Simulation summary

Q: What does transition-state theory on r2SCAN+rVV10 give for bis(ethylcyclopentadienyl)ruthenium adsorbed on a full inhibitor layer of aniline (bound by aniline → aniline*; 3.3 per nm²), less one molecule per cell, on F-terminated amorphous HfO2 (6.7 F nm⁻²) (surface cell area 1.19 nm², p = 10 Pa) (remark: not checked against measurements; one patch of a glass that a learned potential made; the slab has a lower form; with estimated vibrations)?
A: The log10 θ_eq of the intact molecule at 250 °C, neglecting reactions is -4.6.